DFT results

Task: estimate the PET-MAD-S 1.6 (machine-learned potential) result for hexagonal Ta2WN3(10-10) surface in P-62m (17.9-Å-thick slab).
Answer: surface energy 2.97 J/m²

Task: estimate the PBEsol result for rhombohedral Ti2CO(11-20) surface in R-3m (6.0-Å-thick slab).
Answer: surface energy 2.94 J/m²

Q: What does PBE+D4 give for the (11-20) surface of GaBNP in R3m (4.8 Å film) (remark: doubtful: it includes the strain energy of another functional's geometry)?
A: The surface energy is 1.71 J/m².

Task: estimate the LDA result for the (100) surface of SrAl4 in I4/mmm (11.0 Å film) (remark: doubtful: it includes the strain energy of another functional's geometry).
Answer: surface energy 0.96 J/m²

Q: What does PET-OMat-S (machine-learned potential) give for monoclinic lead sulfite(010) surface in P21/m (5.3-Å-thick slab)?
A: The surface energy is 0.26 J/m².

Q: What does PBEsol give for orthorhombic Pt2AgCu3(010) surface in Amm2 (5.5-Å-thick slab)?
A: The surface energy is 1.82 J/m².

Task: estimate the AM05 result for the (110) surface of Pb3SeTe2 in I4/mmm (12.7 Å film) (remark: doubtful: it includes the strain energy of another functional's geometry).
Answer: surface energy 0.17 J/m²

Q: What does PBEsol give for B1 lithium chloride(110) surface (3.6-Å-thick slab)?
A: The surface energy is 0.28 J/m².

Task: estimate the PBEsol result for zinc oxide(10-10) surface (11.4-Å-thick slab).
Answer: surface energy 1.22 J/m²

Task: estimate the PBEsol result for tetragonal Mo2Cr(110) surface in I4/mmm (4.3-Å-thick slab) (remark: doubtful).
Answer: surface energy 3.12 J/m²

Q: What does WC give for tetragonal PtAl(110) surface in P4/mmm (13.7-Å-thick slab) (remark: doubtful: it includes the strain energy of another functional's geometry)?
A: The surface energy is 1.06 J/m².

Task: estimate the PBE result for rock salt lead selenide(110) surface (8.7-Å-thick slab) (remark: doubtful: it includes the strain energy of another functional's geometry).
Answer: surface energy 0.27 J/m²

Q: What does PBEsol give for a (010) slab of sinoite (disilicon dinitride oxide) (11.0-Å-thick slab)?
A: The surface energy is 2.18 J/m².

Task: estimate the PBE result for rhombohedral Ga4C3(11-20) surface in R-3m (6.7-Å-thick slab) (remark: doubtful: it includes the strain energy of another functional's geometry).
Answer: surface energy 1.15 J/m²

Task: estimate the PBE result for the (11-20) surface of Y2Ni2SiTe in R3m (4.3 Å film) (remark: doubtful: it includes the strain energy of another functional's geometry).
Answer: surface energy 1.10 J/m²

Task: estimate the PW91 result for orthorhombic platinum silicide(100) surface (14.0-Å-thick slab) (remark: doubtful: it includes the strain energy of another functional's geometry).
Answer: surface energy 1.35 J/m²

Q: What does AM05 give for corundum-type titanium(III) oxide(0001) surface in R-3c (4.7-Å-thick slab)?
A: The surface energy is 1.26 J/m².

Task: estimate the PBE result for orthorhombic TaNbAsP(010) surface in Imm2 (6.9-Å-thick slab).
Answer: surface energy 2.41 J/m²

Task: estimate the PBEsol result for the (001) surface of MoFe2B4 in Immm (18.8 Å film).
Answer: surface energy 2.73 J/m²

Q: What does PW91 give for the (10-10) surface of wurtzite InN in P63mc (6.2 Å film) (remark: doubtful: it includes the strain energy of another functional's geometry)?
A: The surface energy is 1.16 J/m².

Q: What does BLYP give for trigonal lanthanum yttrium oxide(11-20) surface in P3m1 (5.7-Å-thick slab) (remark: doubtful: it includes the strain energy of another functional's geometry)?
A: The surface energy is 1.02 J/m².

Task: estimate the CHGNet 0.3.0+D3(BJ) (machine-learned potential) result for the (10-10) surface of HgS in P63mc (7.2 Å film).
Answer: surface energy 0.31 J/m²

Task: estimate the PBE result for cubic YAuPb(110) surface in F-43m (9.5-Å-thick slab) (remark: doubtful: it includes the strain energy of another functional's geometry).
Answer: surface energy 1.08 J/m²

Q: What does PBEsol give for cubic copper monotelluride(110) surface in Fm-3m (3.8-Å-thick slab)?
A: The surface energy is 0.65 J/m².

Q: What does PBEsol give for the (100) surface of VGeO4 in Cmmm (9.5 Å film)?
A: The surface energy is 1.09 J/m².

Q: What does PET-MAD-S 1.6 (machine-learned potential) give for trigonal CaAlAs(11-20) surface in P3m1 (4.0-Å-thick slab)?
A: The surface energy is 0.83 J/m².

Q: What does PET-OMAD-S (machine-learned potential) give for monoclinic Cu3Al(010) surface in P21/m (4.0-Å-thick slab)?
A: The surface energy is 1.79 J/m².

Task: estimate the LDA result for orthorhombic HInO2(100) surface in Pmn21 (9.8-Å-thick slab).
Answer: surface energy 1.43 J/m²

Task: estimate the PW91 result for the (11-20) surface of wurtzite MgSe in P63mc (6.3 Å film) (remark: doubtful: it includes the strain energy of another functional's geometry).
Answer: surface energy 0.50 J/m²

Q: What does revPBE+D3 give for orthorhombic Hg5Se2Te3(100) surface in Imm2 (6.9-Å-thick slab) (remark: doubtful: it includes the strain energy of another functional's geometry)?
A: The surface energy is 0.36 J/m².

Task: estimate the LDA result for the (101) surface of ThCr2Si2-type BaRh2As2 in I4/mmm (7.7 Å film).
Answer: surface energy 1.09 J/m²

Q: What does r2SCAN give for orthorhombic W2MoSi6(001) surface in C222 (19.8-Å-thick slab)?
A: The surface energy is 2.09 J/m².